DFT results

According to r2SCAN meta-GGA, a Ga atom (bonded to 4 O; 3.01 Å from the defect) at interstitial H (charge -1; as a hydroxyl; nearest metals Zn at 2.4 Å, Ga at 2.5 Å, Ga at 2.6 Å, Zn at 2.7 Å and Ga at 3.0 Å) in amorphous Ga-Zn-O with Ga:Zn = 1:1 (remark: not checked against measurements; a learned potential made the glass; metals trap two of the electrons; includes a lasting rearrangement of the glass; without the cell's charged background, about 0.2 eV higher per unit of positive charge; with the core hole its sign may differ) has an initial-state Ga 1s core-level binding energy shift relative to the Ga average in the defect-free film of -0.26 eV and an initial-state Ga 1s core-level shift (CLS) from the same atom's binding energy in the pristine structure of -0.09 eV.

According to r2SCAN meta-GGA, a Ga atom (bonded to 5 O; 3.86 Å from the defect) at an O vacancy holding one H (charge +1; as H on metal; the missing O was bonded to 3 Ga and 1 Zn; nearest metals Ga at 1.8 Å, Ga at 2.0 Å, Ga at 2.4 Å, Zn at 2.6 Å and Ga at 3.6 Å) in amorphous In-Ga-Zn oxide (In:Ga:Zn = 1:4:1) (remark: not checked against measurements; a learned potential made the glass; without the cell's charged background, about 0.2 eV higher per unit of positive charge; with the core hole its sign may differ) has an initial-state Ga 1s core-level binding energy shift relative to the Ga average in the defect-free film of 0.00 eV and an initial-state Ga 1s core-level shift (CLS) from the same atom's binding energy in the pristine structure of -0.02 eV.

According to r2SCAN meta-GGA, a Ga atom (bonded to 5 O; 3.42 Å from the defect) at interstitial H (charge -1; as a hydroxyl; nearest metals Ga at 2.4 Å, Ga at 2.4 Å, Ga at 2.9 Å, Ga at 3.3 Å and Ga at 3.4 Å) in Ga2O3 with an amorphous structure (remark: not checked against measurements; a learned potential made the glass; metals trap two of the electrons; includes a lasting rearrangement of the glass; without the cell's charged background, about 0.2 eV higher per unit of positive charge; with the core hole its sign may differ) has an initial-state Ga 1s core-level binding energy shift relative to the Ga average in the defect-free film of -0.07 eV and an initial-state Ga 1s core-level shift (CLS) from the same atom's binding energy in the pristine structure of -0.09 eV.

According to r2SCAN meta-GGA, a Ga atom (bonded to 4 O; 3.22 Å from the defect) at interstitial H (charge +1; as a hydroxyl; nearest metals Zn at 2.3 Å, Zn at 2.4 Å, Ga at 2.6 Å, Zn at 2.7 Å and Zn at 3.1 Å) in amorphous Ga-Zn-O with Ga:Zn = 1:2 (remark: not checked against measurements; a learned potential made the glass; includes a lasting rearrangement of the glass; without the cell's charged background, about 0.2 eV higher per unit of positive charge; with the core hole its sign may differ) has an initial-state Ga 1s core-level binding energy shift relative to the Ga average in the defect-free film of 0.61 eV and an initial-state Ga 1s core-level shift (CLS) from the same atom's binding energy in the pristine structure of 0.12 eV.

According to r2SCAN meta-GGA, a Ga atom (bonded to 4 O; to 5 O without the defect; 3.90 Å from the defect) at interstitial H (charge -1; as a hydroxyl; nearest metals Ga at 2.4 Å, Ga at 2.4 Å, Ga at 2.7 Å, Zn at 2.8 Å and Ga at 3.1 Å) in amorphous Ga-Zn-O with Ga:Zn = 2:1 (remark: not checked against measurements; a learned potential made the glass; metals trap two of the electrons; includes a lasting rearrangement of the glass; without the cell's charged background, about 0.2 eV higher per unit of positive charge; with the core hole its sign may differ) has an initial-state Ga 1s core-level binding energy shift relative to the Ga average in the defect-free film of -0.05 eV and an initial-state Ga 1s core-level shift (CLS) from the same atom's binding energy in the pristine structure of -0.10 eV.

According to r2SCAN meta-GGA, a Ga atom (bonded to 5 O; 3.99 Å from the defect) at interstitial H (charge -1; as a hydroxyl; nearest metals Ga at 2.4 Å, Ga at 2.5 Å, Ga at 2.9 Å, Ga at 3.0 Å and Ga at 3.2 Å) in amorphous Ga-Zn-O with Ga:Zn = 5:1 (remark: not checked against measurements; a learned potential made the glass; metals trap two of the electrons; includes a lasting rearrangement of the glass; without the cell's charged background, about 0.2 eV higher per unit of positive charge; with the core hole its sign may differ) has an initial-state Ga 1s core-level binding energy shift relative to the Ga average in the defect-free film of 0.00 eV and an initial-state Ga 1s core-level shift (CLS) from the same atom's binding energy in the pristine structure of 0.01 eV.

At the r2SCAN meta-GGA level, a Ga atom (bonded to 4 O; 2.69 Å from the defect) at interstitial H (charge -1; as H on metal; nearest metals Ga at 1.6 Å, In at 2.5 Å, Ga at 2.7 Å, Ga at 2.8 Å and In at 3.5 Å) in amorphous In-Ga-O with In:Ga = 1:2 (remark: not checked against measurements; a learned potential made the glass; usually not the lowest form at this charge; includes a lasting rearrangement of the glass; without the cell's charged background, about 0.2 eV higher per unit of positive charge; with the core hole its sign may differ) shows an initial-state Ga 1s core-level binding energy shift relative to the Ga average in the defect-free film of -0.08 eV and an initial-state Ga 1s core-level shift (CLS) from the same atom's binding energy in the pristine structure of 0.21 eV.

At the r2SCAN meta-GGA level, a Ga atom (bonded to 4 O; 3.56 Å from the defect) at interstitial H (charge -1; as H on metal; nearest metals Zn at 1.7 Å, Zn at 2.0 Å, In at 2.4 Å, In at 2.8 Å and Ga at 3.6 Å) in amorphous 2:3:1 indium-gallium-zinc oxide (remark: not checked against measurements; a learned potential made the glass; usually not the lowest form at this charge; includes a lasting rearrangement of the glass; without the cell's charged background, about 0.2 eV higher per unit of positive charge; with the core hole its sign may differ) shows an initial-state Ga 1s core-level binding energy shift relative to the Ga average in the defect-free film of 0.04 eV and an initial-state Ga 1s core-level shift (CLS) from the same atom's binding energy in the pristine structure of 0.15 eV.